DFT results

formula; case; method; remark; C_Q (e²qQ/h) of ¹⁷O [MHz]
a-GaZnO (Ga:Zn = 1:1); "O atom (bonded to 2 Ga and 1 Zn; 3.02 Å from the defect) (the higher in coupling of 2 such) at an O vacancy holding two H (charge 0; as two H on metals; the missing O was bonded to 2 Ga and 1 Zn; nearest metals Ga at 1.8 Å, Ga at 2.1 Å, Zn at 2.1 Å, Ga at 3.5 Å and Zn at 3.7 Å)"; HSE06 on r2SCAN geometries; "such values missed their lab check; a learned potential made the glass"; 6.58